DFT results

Within DFT (r2SCAN), Mn6Co5Ge (Cmmm, #65) is found to have a bulk modulus of 104 GPa.

Within DFT (PBEsol), Ti5Zn2Ga5 (C2/m) is found to have a bulk modulus of 123 GPa.

Within SevenNet-l3i5 (machine-learned potential), SrGeS3 (Pm-3m, #221) is found to have a bulk modulus of 62 GPa.

Within DFT (PBEsol), Hf4Ni4Si5Ge3 (Cm, #8) is found to have a bulk modulus of 162 GPa.

Within PET-OMat-S (machine-learned potential), CrIr2 (Cmcm) is found to have a bulk modulus of 328 GPa.

AlSnTe (C2/m) was studied in rVV10, where its bulk modulus equals 27 GPa.

Within PET-MAD-S 1.6 (machine-learned potential), Mg9InGa2 (P4/mmm) is found to have a bulk modulus of 42 GPa.

PtAuGa2 (P-3m1, #164) was studied in DFT (PBEsol), where its bulk modulus equals 126 GPa.

Within DFT (r2SCAN), Sc6CuTe2 (P-62m) is found to have a bulk modulus of 76 GPa.

Within DFT (PBEsol), Pt4Ag (I4/m, #87) is found to have a bulk modulus of 247 GPa.

Within PET-MAD-S 1.6 (machine-learned potential), Cs2KIrF6 (Fm-3m) is found to have a bulk modulus of 37 GPa.

Within PET-MAD-S 1.6 (machine-learned potential), Fr9Bi2Sb (Immm, #71) (remark: doubtful: it relaxed to a cell whose proportions differ from the given one's by over 8%) is found to have a bulk modulus of 13 GPa.

Within PET-OMat-S (machine-learned potential), HfTi2C2N (P3m1, #156) is found to have a bulk modulus of 247 GPa.

Ti2MnFe (P4/mmm, #123) was studied in DFT (PBEsol), where its bulk modulus equals 199 GPa.

Within EAM (force field), FePd3Au (C2/c, #15) is found to have a bulk modulus of 188 GPa.

Within DFT (PBEsol), BaCaPt (P4/nmm, #129) is found to have a bulk modulus of 38 GPa.

Al3GaS6 (Cm) was studied in DFT (PBEsol), where its bulk modulus equals 31 GPa.

Within PET-OMat-S (machine-learned potential), HfZr2Cr2N5 (C2/m) is found to have a bulk modulus of 223 GPa.

Within DFT (PBEsol), NaAuC2 (P4/mmm) is found to have a bulk modulus of 52 GPa.

Within MACE-MPA-0 (machine-learned potential), Hf2Zr2V3Fe3W2 (R3m, #160) is found to have a bulk modulus of 159 GPa.

Within DFT (PBEsol), Hf3Ir3Co3Al2In (Imm2, #44) is found to have a bulk modulus of 201 GPa.

Within MACE-MPA-0 (machine-learned potential), TiVRhGa (F-43m, #216) is found to have a bulk modulus of 184 GPa.

Ti3Rh6FeCo2 (C2/m, #12) was studied in DFT (PBEsol) (remark: not the ground state), where its bulk modulus equals 238 GPa.

Within DFT (PBEsol), CuCo2Sn2 (Pmma, #51) is found to have a bulk modulus of 152 GPa.